First-principles data

[OFR2] orthorhombic Ag2 Al1 in Cmcm: formation energy = -0.08 eV per atom
[DFT-LDA] orthorhombic Ga1 In1 Te2 in I222 (remark: doubtful: it includes the strain energy of another functional's geometry): formation energy = -0.21 eV per atom